DFT results

| formula | space group | functional | result |
|---|---|---|---|
| CuMnBaP2 | P4/nmm, tetragonal | DFT (r2SCAN) | density 5.20 g/cc; energy relative to the most stable decomposition products 17 meV/atom; energy of cohesion 4.03 eV per atom; N(E_F) 0.32 per eV per atom |
| Ta2BaCsS6 | Cm, monoclinic | DFT (r2SCAN) | average volume per atom 25.6 Å³/atom |
| cubic perovskite CoCaH3 | - | DFT (r2SCAN) | average volume per atom 8.8 Å³/atom |
| GdCBr | C2/m, monoclinic | r2SCAN+rVV10 | magnetic moment per atom 0.00 μB/atom |
| GaCu2SiPS3 | Pmn2_1, orthorhombic | DFT (r2SCAN) | theoretical VBM–CBM gap 0.67 eV |
| ordered Ba0.5Ca1.5SiO4 | P2_1/m, monoclinic | DFT (r2SCAN) | magnetic moment per atom 0.00 μB/atom |
| RbLiBr2 | Cmcm | hybrid DFT (HSE06) | theoretical direct gap E_g^dir 5.58 eV |
| ordered ZnTe0.8S0.2 | I-4m2, tetragonal | DFT-PBEsol | formation energy -0.45 eV per atom |